{"compound": "Re1 Te4 W1", "space_group": "P-6m2", "method": "rev-vdW-DF2", "volume per atom [Å^3/atom]": 26}
{"compound": "ordered Ge0.25Si0.75", "space_group": "P-4m2", "method": "GFN1-xTB (tight binding)", "bulk modulus B_0 [GPa]": 81}
{"compound": "Ge1 Hf2 O8 Zr1", "space_group": "Pmm2", "method": "PBE", "calculated E_gap [eV]": 1.2}
{"compound": "ordered In0.5Ga0.5Se", "system": "freestanding sheet, keeping the InGaS2 lattice", "method": "PBEsol", "calculated E_gap [eV]": 1.7}
{"compound": "Hg2STe", "space_group": "P3m1", "method": "PBEsol", "volume per atom [Å^3/atom]": 30}
{"compound": "ordered Sr0.5Ca0.5AlO3", "space_group": "P4/mmm", "system": "-0.75% uniaxial strain parallel to [001]", "method": "PBE", "a-axis lattice constant [Å]": 5.380, "cell length c [Å]": 3.761, "crystallographic density D_x [g cm⁻³]": 4.235, "mean NN distance [Å]": 2.048, "shortest O nearest-neighbour distance [Å]": 1.881, "longest O bond length in the first coordination shell [Å]": 1.902}
{"compound": "ordered In0.5Ga0.5As0.5Sb0.5", "space_group": "R3m", "system": "+2% (10-10) biaxial strain", "method": "PBEsol", "cell length c [Å]": 21.77, "crystallographic density D_x [g cm⁻³]": 5.419, "mean NN distance [Å]": 2.619, "shortest Ga nearest-neighbour distance [Å]": 2.569, "longest Ga bond length in the first coordination shell [Å]": 2.681, "out-of-plane strain normal to (10-10) [%]": -1.713}
{"compound": "Sn1 Ti2 Zn1", "space_group": "Pmmm", "system": "external pressure of 6 GPa", "method": "PBEsol", "electronic density of states near the Fermi level (within about 0.2 eV) [states/eV per atom]": 0.725, "average Fermi velocity [10⁵ m/s]": 3.337}
{"compound": "ordered Hg0.5Cd0.5Cl2", "system": "freestanding sheet", "method": "vdW-DF", "ionisation energy [eV]": 7.8}
{"compound": "Bi1 O3 Ti1", "space_group": "Pm-3m", "method": "PET-OMat-S (machine-learned potential)", "longitudinal sound velocity v_l (polycrystalline) [km/s]": 5.618, "polycrystalline transverse sound velocity [km/s]": 2.667, "θ_D^el [K]": 385.2}
{"compound": "Fe1 Te2 Zr6", "space_group": "P-62m", "method": "RPBE", "volume per atom [Å^3/atom]": 22}
{"compound": "3R graphite (carbon)", "system": "-2% (0001) biaxial strain", "method": "LDA", "strain energy per atom [meV atom⁻¹]": 33.05, "average in-plane stress (tensile positive) [GPa]": -30.01}
{"compound": "ErNbO4 (erbium niobate)", "space_group": "I-4m2", "system": "-1% (001) biaxial strain", "method": "PBEsol", "remark": "doubtful: the average over energy may be far from the value at the Fermi level itself, and can even change the other way", "electronic density of states near the Fermi level (within about 0.2 eV) [states/eV per atom]": 1.071}
{"compound": "ordered GaSb0.75P0.25", "space_group": "P-43m", "system": "keeping the In4Sb3P lattice", "method": "PET-OMAD-S (machine-learned potential)", "bulk modulus B_0 [GPa]": 20}
{"compound": "Ge1 Sc2 Te4", "space_group": "Cmme", "method": "r2SCAN", "remark": "doubtful: the gap is so narrow that the bands may be inverted", "m_e* [m_e]": 0.44}
{"compound": "CoNiAl2", "space_group": "Pmn21", "method": "PET-OMat-S (machine-learned potential)", "minimum optical phonon frequency ω_min at the Γ point (imaginary modes negative) [cm⁻¹]": 65.65}